DFT results

With LDA, we obtain for fluorite-type PtSn2 a mean density of states in a window of roughly ±0.2 eV centred on EF of 0.359 states/eV per atom and an average electron speed at the Fermi level of 8.797 10⁵ m/s.
Calculations on ordered SrCd2Al0.5In0.5Si in C2, No. 5 (constrained to the Sr2Zn4AlInSi2 lattice) with PBEsol yield a mean density of states in a window of roughly ±0.2 eV centred on EF of 0.215 states/eV per atom.
Calculations on ZnInGaTe2Se2 in C2 with MACE-MPA-0 (machine-learned potential) yield a formation enthalpy of -0.5 eV atom⁻¹.
Calculations on La2CuZnN in P4/mmm with HSE06 yield a stiffness matrix element C33 of 142.4 GPa, a stiffness matrix element C44 of 45.31 GPa, a largest normal-mode wavenumber at the simulation cell's Brillouin-zone center of 604.6 cm^-1, a Poisson's ratio νH in the Hill approximation of 0.265, a polycrystalline longitudinal sound velocity of 4.583 km/s and an aggregate shear-wave velocity VS of 2.594 km/s.
With PBEsol, we obtain for C11b Cr2Al in I4/mmm, No. 139 (uniaxial strain ε = -2% along [100]) a volume per atom of 12 Å3/atom.
Calculations on NiCu2 in I4/mmm, No. 139 with PBEsol yield a volume per atom of 11 Å3/atom.
Calculations on stannite Cu2CdSnS4 in I-42m (+3.6% uniaxial strain along [100]) with LDA yield a volume per atom of 20 Å3/atom.
Calculations on MgBeZn2O4 in P3m1, No. 156 with SevenNet-0 (machine-learned potential) (remark: without LO-TO splitting) yield a highest optical phonon frequency at Γ of 905 cm^-1.
With HSE03, we obtain for Pd3Cu in Pmmm, No. 47 a volume per atom of 14 Å3/atom.
Calculations on CdSnAs2 (cadmium tin arsenide) in P-4m2, No. 115 with r²SCAN yield a formation enthalpy of -0.2 eV atom⁻¹. Experiment gives CdSnAs2 (I-42d) a formation enthalpy of -60.7 kJ/mol.
Calculations on ordered Al0.5In0.25Ga0.25P0.25Sb0.75 in Amm2, No. 38 with MACE-MPA-0 (machine-learned potential) yield a bulk modulus K of 50 GPa.
Calculations on ordered In0.25Ga0.75Sb0.25As0.75 in Amm2, No. 38 with HSE06 yield a formation enthalpy of -0.4 eV atom⁻¹.